Within r²SCAN+rVV10, fluorinated anatase TiO2(101), with 5.2 terminal F and 5.2 bridging F per nm², after adsorbing 0.9 HF per nm² (1.16 nm² cell) is found to have a mean QTAIM (Bader) atomic charge of added H bonded to 1 F of 0.73 e and an average H-F distance for added H with 1 bonded F neighbors of 0.928 Å.
Within r²SCAN+rVV10//rev-vdW-DF2, the reaction Mo(CH3C(CH2)(CH3)N)((CH3)3CN)(N(CH3)2)2* → Mo((CH3)3CN)(N(CH3)2)2* + CH3C(CH2)(CH3)N* on Mo/N-terminated β-Mo2N(001) (remark: the same calculation in rev-vdW-DF2 missed its lab check) is found to have an intrinsic activation energy of the surface step, from the adsorbed reactant of 1.26 eV.
Within r²SCAN on HSE06 geometries, Ca at the Zr position neighboring Cl at the O position in baddeleyite (ZrO$_{2}$) (charge 0, spin 1/2, on the O site with 3 Zr at a mean 2.09 Å, about C1 symmetry, nucleus: Zr with 6 O at 2.06 to 2.19 Å and 1 Cl at 2.48 Å, 4.42 Å from the atom with the most spin) (remark: this charge is never the stable one; the isotropic part is numerically unsure by about 3 MHz; the isotropic part lacks core polarization; in a test radical the isotropic part was over 25% off the all-electron value) is found to have a ⁹¹Zr Fermi contact term A$_{iso}$ of -1.58 MHz.
Within r²SCAN, interstitial H (charge -1; with two electrons trapped on metals) in amorphous In-Zn-O with In:Zn = 1:1 (remark: not checked against measurements; a learned potential made the glass; without the cell's charged background, about 0.2 eV higher per unit of positive charge; with the core hole its sign may differ; most sites may ionize in a larger cell; some sites aren't minima in HSE06; most sites include a lasting rearrangement of the glass; most sites are probably less stable than at charge +1) is found to have an initial-state O 1s binding energy shift (averaged over non-hydroxyl O within 4 Å of the defect, relative to the same atoms in the defect-free structure, mean of 30 sites) of -0.06 eV, a minimum over 30 defect sites of the mean initial-state O 1s core-level binding-energy shift of non-hydroxyl O atoms within 4 Å of the defect, relative to the same atoms without the defect of -0.24 eV and a defect-induced change in the average initial-state 1s binding energy of the same non-hydroxyl oxygen atoms within 4 Å of the defect (maximum across 30 sites) of 0.24 eV.
Bi diffusion via vacancies in MoP in P$\bar{6}$m2 (substitutional on the Mo site, paired with a Mo vacancy, chemical potentials limited by the elemental phases or spontaneous vacancy formation, competing compounds neglected) was studied in RPBE on r²SCAN geometries (remark: the same calculation in r2SCAN missed its lab check; a structure wasn't relaxed in its final electronic state; a saddle isn't fully relaxed; an upper bound; diffusion in real samples may be far faster), where its diffusion activation energy at the equilibrium vacancy concentration under Mo-rich conditions equals 5.40 eV and its diffusion activation energy at the equilibrium vacancy concentration under P-rich conditions equals 4.15 eV.
Within PBEsol, Br diffusing interstitially in BN in F$\bar{4}$3m (path: the lowest for long-range travel, charge +1) (remark: not checked against measurements) is found to have a lowest eigenvalue of the saddle-point elastic dipole tensor relative to the orientation-averaged ground state (positive for lattice expansion) of -20.4 eV, a middle eigenvalue of ΔP = P$_{saddle}$ − ⟨P$_{ground}$ state⟩, with ⟨ ⟩ the average over orientations (positive for lattice expansion) of -0.9 eV and a largest principal value of the saddle-point elastic dipole tensor relative to the orientationally averaged ground-state dipole tensor (positive for lattice expansion) of 25.1 eV.
Within harmonic transition-state theory on r²SCAN+rVV10//rev-vdW-DF2, the dissociation of SiH$_{2}$F* into SiHF* and H* on the Si-terminated HfSi(210) surface (lattice parameters b < c < a) (remark: the same calculation in rev-vdW-DF2 missed its lab check on barriers) is found to have a log10 k$_{fwd}$ (s⁻¹) at 200 °C of 10.5, a log10 k$_{fwd}$ (s⁻¹) at 300 °C of 11.0, a log10 k$_{fwd}$ (s⁻¹) at 400 °C of 11.3 and a log10 of the backward rate constant in site⁻¹ s⁻¹ at 300 °C and unit coverages of 12.1.
Within r²SCAN+rVV10//rev-vdW-DF2, the reaction HCOOH* → HCO* + OH* on Ir(211) precovered with 1.6 hfac per nm² (1.82 nm² cell, hfac: hexafluoroacetylacetonate) (remark: the same calculation in rev-vdW-DF2 missed its lab check on clean surfaces' barriers; the barrier may be too high, as the path starts above the reactants' lowest state; any barrier to entering the layer is left out) is found to have a TS energy vs. gas-phase reactant of -0.76 eV.
Within PBEsol, the band of the O-H stretch of OH bonded to B (one mode per cell) at the reacting site before the step B-O-H* + Hf(NMe2)4 → B-O-Hf(NMe2)3* + HNMe2 (earlier: BCl3 binds at O-H and loses Cl as HCl, then H2O replaces the grafted group's Cl with OH, releasing HCl (twice)) on α-cristobalite SiO$_{2}$(101) with a single-silanol density of 4.9 nm⁻² (cell covering 1.6 square nanometres) (remark: not checked against measurements; rough, from few k-points) is found to have an integrated IR absorption intensity per cell, summed over both in-plane polarisations of 51 km/mol.
Within ωB97M-V/SMD//B3LYP-D4, aqueous-phase scission of the silicon–germanium bond in SiH(OH)$_{2}$-GeH$_{3}$ (a molecular model for SiGe) by the NH$_{2}$O⁻ ion (3 additional explicit water molecules, 1 M etchant, associative mechanism) (remark: this method missed its lab check) is found to have an E$_{elec}$(RC) rel. to isolated reactants of -89.2 kJ/mol, an electronic energy ΔE of the first TS (formation of the silicon-oxygen bond) with the isolated reactants as zero of -59.7 kJ/mol, an electronic energy of the first intermediate (adduct) relative to the separated reactants of -82.4 kJ/mol, an electronic energy of the second transition state (Si–Ge bond breaking) with respect to the isolated reactants of -72.0 kJ/mol, a ΔE$_{elec}$ of INT2 (bond broken, new group on the center) vs. separated reactants of -110.3 kJ/mol and an electronic energy of the hydrogen-transfer transition state (TS3) referenced to the infinitely separated reactants of -86.7 kJ/mol.
A Zn atom (bonded to 4 O at 1.92 to 2.08 Å) in amorphous Ga-Zn-O with Ga:Zn = 1:5 (pristine structure from quench run 7) was studied in r²SCAN (remark: such values missed their lab check; a learned potential made the glass), where its ⁶⁷Zn quadrupole coupling constant (C_Q) equals -22.0 MHz and its quadrupolar asymmetry equals 0.71.
Within HSE06, Ge at the Ga position neighboring Li at the Ga position in α-GaN (spin state with total moment 1 μB for defect charge 0 and 0 μB for defect charge -1) is found to have a mass-weighted atomic displacement between the relaxed 0 and -1 charge states of 1.83 amu^½ Å and a maximum atomic displacement between charge states 0 and -1 of 0.23 Å.